r2SCAN+rVV10 run on MgCoOS [P63mc] finished: average volume per atom = 14.1 Å³/atom
r2SCAN+rVV10 run on Ga₃BN₄ [Cm] finished: formation energy per atom = -0.63 eV atom⁻¹
r²SCAN run on Zr5Ge2Sb2 [Cmce], (100) surface finished: γ_surf = 0.87 J m-2
HSE06 run on TlHoTe₂ [R3̄m] (remark: 4f levels left out) finished: theoretical band gap Eg = 0.98 eV
GGA-PBEsol run on CoGe₂ [Cmce] finished: formation energy per atom = -0.24 eV atom⁻¹
r2SCAN+rVV10 run on K₂MoF₅ [C2/c] finished: formation energy per atom = -2.88 eV atom⁻¹
r2SCAN+rVV10 run on Li₃Mg [Pmm2] finished: density = 0.91 g cm⁻³, E_hull (compound itself excluded from the hull) = 5 meV per atom, cohesive energy = 1.69 eV atom⁻¹, electronic density of states at the Fermi level N(EF) = 0.37 per eV per atom
r²SCAN run on Ca₂MoN₃ [C2/c] finished: density = 4.16 g cm⁻³, E_hull (compound itself excluded from the hull) = 103 meV per atom, cohesive energy = 5.09 eV atom⁻¹, electronic density of states at the Fermi level N(EF) = 0.24 per eV per atom
HSE06 run on Mg₂HgZnSe₄ [I4̄2m] finished: theoretical direct gap Eg^dir = 2.09 eV
r²SCAN run on Cu₂TiS₄ [Imma], (0 0 1) face finished: γ_surf = 0.41 J m-2
r²SCAN run on Tl3BO3 [P63/m], (10-11) surface finished: γ_surf = 0.18 J m-2
r2SCAN+rVV10 run on huanghoite-(Ce) (BaCe(CO₃)₂F) finished: bulk modulus = 83 GPa
r2SCANh run on BaPb₇Zr₄Ti₄O₂₄ [Fmm2] finished: magnetic moment = 0.00 μB per atom
r²SCAN run on Y12Co6Si [Im-3], (321) surface finished: electron work function = 3.22 eV
r2SCAN+D4 run on Bi₂GeTe₄ [R3m], (112̄0) face finished: γ_surf = 0.50 J m-2
the study of doping limits (r2SCAN, against HSE06's band edges) run on SrMg2Sb2 [P-3m1] finished: CBM energy minus n-type Fermi-level pinning energy = -0.34 eV, p-type doping limit above the VBM = -0.29 eV, lower of the n-type and p-type doping limits = -0.34 eV
HSE06 run on Ba7MgRu16O48 [P31m] finished: theoretical band gap Eg = 1.88 eV
r²SCAN run on U₂Ni₂₁B₆ [Fm3̄m] (remark: the magnetic order is undecided) finished: maximum local moment m_max = 0.48 μ_B, Js = 0.03 T, absolute DOS spin polarization at EF = 7 %, magnetic energy difference ΔE = E_other − EFM (lowest-energy other order) = 2 meV per magnetic atom
r²SCAN run on Pb₂Pa₂O₇ [Cmmm], neutral V(O), O-rich chemical potentials finished: defect formation energy = 4.15 eV
the RPA on the rivals' mixture (on r2SCAN's orbitals) run on Mo₅GeB₂ [I4/mcm] finished: E_RPA(compound) − E_RPA(competing phases) = 14 meV per atom
r2SCAN+rVV10 run on La3Sc [Pm-3m] finished: theoretical band gap Eg = 0.00 eV
the study of adsorption in HSE06+D4 (starting from r2SCAN's structures) run on Nb₅Ga₂Sb [I4/mcm], (2 1 3) face finished: adsorption energy ΔE_O calculated with HSE06+D4 = -3.08 eV
r²SCAN run on In₂GaN₃ [Cmc2₁], neutral V(N) finished: M_tot(with vacancy) − M_tot(pristine) = 0.00 μ_B
the study of doping limits (r2SCAN, against HSE06's band edges) run on MgZn₃O₄ [P4̄3m] finished: CBM energy minus n-type Fermi-level pinning energy = -1.67 eV, p-type doping limit above the VBM = 0.16 eV